Simulation summary

With r2SCAN meta-GGA, we obtain for SnPbSi₄CGe₅ (No. 146) ((0001) in-plane biaxial strain of +1.6%) a lattice strain perpendicular to the (0001) planes of -0.542 %. With r2SCAN meta-GGA, we obtain for Mg₄RhPd₂Ag (No. 166) ((0001) in-plane biaxial strain of +3%) a lattice strain perpendicular to the (0001) planes of -1.566 %. Calculations on ordered Cu₅Al₀.₅In₀.₅ (No. 189) ((0001) in-plane biaxial strain of +1%) with r2SCAN meta-GGA yield a lattice strain perpendicular to the (0001) planes of -0.695 %. Calculations on Bi₃SbSeTe₅ (No. 160) ((0001) in-plane biaxial strain of +2%) with HSE06+D3 yield a lattice strain perpendicular to the (0001) planes of -2.241 %. Calculations on gamma-MoC ((0001) in-plane biaxial strain of +0.75%) with r2SCAN meta-GGA yield a lattice strain perpendicular to the (0001) planes of -0.288 %. With r2SCAN meta-GGA, we obtain for shandite-type Rh₃Pb₂S₂ ((0001) in-plane biaxial strain of -1.6%) a lattice strain perpendicular to the (0001) planes of 1.529 %. Calculations on OsO₂F₄ (No. 169) ((0001) in-plane biaxial strain of +0.5%) with r2SCAN+D3(BJ) yield a lattice strain perpendicular to the (0001) planes of -0.157 %. Calculations on HfCoNiSi₃ (No. 160) ((0001) in-plane biaxial strain of +1%) with r2SCAN meta-GGA yield a lattice strain perpendicular to the (0001) planes of -0.877 %. Calculations on V4TiC5 (R-3m) (+2% biaxial strain in the (0001) plane) with r2SCAN meta-GGA yield a lattice strain perpendicular to the (0001) planes of -1.039 %. Calculations on Pd₃SeS₅ (No. 146) ((0001) in-plane biaxial strain of +1%) with r2SCAN+D3(BJ) yield a lattice strain perpendicular to the (0001) planes of -1.740 %. Calculations on TaSn3SSe7 (P3m1) (-0.5% biaxial strain in the (0001) plane) with r2SCAN+D3(BJ) yield a lattice strain perpendicular to the (0001) planes of 0.327 %. Calculations on ordered In₀.₂₅Al₀.₇₅Sb₀.₂₅As₀.₇₅ (No. 156) ((0001) in-plane biaxial strain of -2%) with HSE06 hybrid DFT yield a lattice strain perpendicular to the (0001) planes of 0.950 %. With HSE06 hybrid DFT, we obtain for Na2InBiI6 (R3) (+0.5% biaxial strain in the (0001) plane) a lattice strain perpendicular to the (0001) planes of -0.583 %. Calculations on CdAl₂SnO₆ (No. 164) ((0001) in-plane biaxial strain of -1%) with r2SCAN+D3(BJ) yield a lattice strain perpendicular to the (0001) planes of 2.238 %. With r2SCAN meta-GGA, we obtain for Sc₃Y₂Ga₂N₇ (No. 160) ((0001) in-plane biaxial strain of -1.2%) a lattice strain perpendicular to the (0001) planes of 0.567 %. Calculations on TaSe₂ (No. 166) ((0001) in-plane biaxial strain of -1.6%) with r2SCAN+D3(BJ) yield a lattice strain perpendicular to the (0001) planes of 0.691 %. With HSE06 hybrid DFT, we obtain for NaBaLaBr₆ (No. 143) ((0001) in-plane biaxial strain of +1%) a lattice strain perpendicular to the (0001) planes of -1.115 %. With DFT (PBEsol), we obtain for Rh₂CoPtAl₄ (No. 166) ((0001) in-plane biaxial strain of -1%) a lattice strain perpendicular to the (0001) planes of 0.734 %. Calculations on ordered In₀.₄Al₀.₆As₀.₂P₀.₈ (No. 160) ((0001) in-plane biaxial strain of +1.6%) with HSE06 hybrid DFT yield a lattice strain perpendicular to the (0001) planes of -0.832 %. Calculations on Ba2CoB2O6 (R-3m) (+3.6% biaxial strain in the (0001) plane) with r2SCAN meta-GGA yield a lattice strain perpendicular to the (0001) planes of -2.731 %. With HSE06+D3, we obtain for ordered Zr₀.₅Ti₀.₅SeHBr (No. 160) ((0001) in-plane biaxial strain of -2.25%) a lattice strain perpendicular to the (0001) planes of 0.746 %. With r2SCAN meta-GGA, we obtain for MgCd2ZnTe4 (R3m) (-1.5% biaxial strain in the (0001) plane) a lattice strain perpendicular to the (0001) planes of 1.151 %. Calculations on TiCo₂IrSi₅ (No. 156) ((0001) in-plane biaxial strain of -1%) with r2SCAN meta-GGA yield a lattice strain perpendicular to the (0001) planes of 1.232 %. With r2SCAN+D3(BJ), we obtain for V₂CAs₂ (No. 166) ((0001) in-plane biaxial strain of +0.75%) a lattice strain perpendicular to the (0001) planes of -0.553 %. Calculations on UBi₂O₆ (No. 164) ((0001) in-plane biaxial strain of +3%) with r2SCAN meta-GGA yield a lattice strain perpendicular to the (0001) planes of -2.972 %. With r2SCAN meta-GGA, we obtain for InSnO₃ (No. 162) ((0001) in-plane biaxial strain of -1.6%) a lattice strain perpendicular to the (0001) planes of 1.608 %. Calculations on LiYbAg₂Sb₂ (No. 164) ((0001) in-plane biaxial strain of -3%) with r2SCAN meta-GGA yield a lattice strain perpendicular to the (0001) planes of 2.921 %. With r2SCAN meta-GGA, we obtain for PdCu2Te6 (P-31m) (+0.5% biaxial strain in the (0001) plane) a lattice strain perpendicular to the (0001) planes of -0.497 %. With r2SCAN meta-GGA, we obtain for Cu₆InSn (No. 187) ((0001) in-plane biaxial strain of +0.75%) a lattice strain perpendicular to the (0001) planes of -0.605 %. Calculations on Ni2CoCuIn2 (P3m1) (+3% biaxial strain in the (0001) plane) with DFT (PBEsol) yield a lattice strain perpendicular to the (0001) planes of -1.554 %. Calculations on FeCo₂Ni₂ (No. 160) ((0001) in-plane biaxial strain of -0.75%) with DFT (PBEsol) yield a lattice strain perpendicular to the (0001) planes of 0.346 %. With r2SCAN meta-GGA, we obtain for LaYSn₂Sb₂O₁₂ (No. 157) ((0001) in-plane biaxial strain of +0.75%) a lattice strain perpendicular to the (0001) planes of -0.884 %.